Compound; Symmetry; Case; Method; Remark; Result
Ag3P11; Cm, No. 8; +2% biaxial strain parallel to (100), zero out-of-plane strain; DFT (r2SCAN); -; "strong-absorption onset (α = 10 μm⁻¹) 2.000 eV; reflectivity at 589 nm 37.29 %; 589 nm refractive index 4.040; optical extinction coefficient at a wavelength of 589 nm 0.608; 193 nm refractive index 1.871; optical extinction coefficient at a wavelength of 193 nm 2.059"
HgPbS4Sn2; Cmmm, No. 65; -; DFT (PBEsol); -; electronic density of states near the Fermi level (within about 0.2 eV) 0.157 states/eV per atom
CrMgRu2Zn; Pmmn, No. 59; under biaxial strain of +0.75% in the (100) plane; hybrid DFT (HSE06); -; atomic volume 14.1 Å³/atom
K2O; Pnma, No. 62; -; MACE-MPA-0 (machine-learned potential); without LO-TO splitting; maximum zone-center phonon frequency (no LO-TO splitting) 274 1/cm